Computed values

According to r2SCAN, VPd14Al (P4/mmm, No. 123) has a DOS within ~0.4 eV of E_F of 1.067 states/eV per atom.
According to BEEF-vdW, the (100) surface of RbNa2TaSe4 (I-42m) (15.1 Å film) has an electron affinity (EA) of 4.0 eV.
At the LDA level, RbAu3Si (R3m, No. 160) (remark: doubtful: it includes the strain energy of another functional's geometry) shows a formation enthalpy of -0.2 eV/atom.
According to r2SCAN+D3(BJ), a nanosheet of YHBrI (P-3m1, No. 164) (3 layers) (remark: doubtful) has an electron affinity (EA) of 2.7 eV.
At the r2SCAN+D3(BJ)-ATM level, Sb substituting for P in a sheet of AgP2VS6 (1 in 4) (remark: not the ground state) shows a net magnetic moment of the simulation cell (spin only) of 4 μ_B and a largest on-site spin moment of 1.838 μ_B.
According to r2SCAN, the (0001) surface plane of Mg3Ga (R-3m, No. 166) (9.9 Å film) has a mean nearest-neighbour distance of 2.979 Å, a film thickness measured between the outermost atomic centers of 7.520 Å and a shortest nearest-neighbor distance of 2.949 Å.
According to HSE06+D3, a sheet of Ga2SeS (Cm) (1 layer) (remark: doubtful) has an ionization potential (IP) of 6.5 eV.
At the r2SCAN level, Cs2HfBrCl4I (I4mm) shows a crystal density of 4.137 g cm⁻³, a mean nearest-neighbour distance of 2.811 Å, a length of lattice vector a of 7.768 Å, a lattice parameter c of 10.55 Å, a ⟨d_NN⟩ for Br of 2.610 Å and a ⟨d_NN⟩ for Cl of 2.443 Å.
According to r2SCAN, Mn2SnS4 (Cmmm, No. 65) has a largest on-site spin moment of 4.426 μ_B.
At the HISS level, a slab cut parallel to the (0001) plane of CrPd3Cu3 (about 11 Å thick (on the ordered crystal's own axes), with V for the outermost Cr) (remark: doubtful: the cells may be in different spin or electronic states, so their differences needn't come from the stated change) shows a DOS within ~0.2 eV of E_F of 0.170 states/eV per atom, a near-E_F spin polarization of 6.90 % and a largest on-site spin moment of 3.859 μ_B.
According to SCAN+rVV10, La2PbO5 (Pbam, No. 55) has a cell volume per atom of 14 Å³ per atom.
At the PBEsol level, the Al_Ge defect in Pt2Ge (I4/mmm, No. 139) (1 in 8) shows a substitution energy of -1.1 eV.
According to LDA, Cd6Te3S2Se (Cm, No. 8) has an electron effective mass m* of 0.05 mₑ.
According to r2SCAN, Nb3WPt2Al6 (R3m, No. 160) has a crystal density of 9.133 g cm⁻³, a mean nearest-neighbour distance of 2.613 Å, a length of lattice vector a of 5.153 Å, a lattice parameter c of 24.07 Å, an average nearest-neighbor distance around W (CN = 16) of 3.000 Å and an average nearest-neighbor distance around Nb (CN = 16) of 3.012 Å.
At the HSE06 level, the (100) surface of AgZnPS4 (I-4) (8.5 Å film) shows an electron affinity (EA) of 3.2 eV.
At the optB88-vdW level, MnFePt6Ni (Fmm2, No. 42) shows a DOS within ~0.4 eV of E_F of 0.899 states/eV per atom, a near-E_F spin polarization of 0.99 % and a largest on-site spin moment of 3.471 μ_B.